Pb2ZrSnO6 (P4/mmm) by PBEsol -> electron effective mass 0.29 m₀
LaYH6O6 (P-6), +2.4% biaxial strain in the (0001) plane by PBE -> electron effective mass 0.52 m₀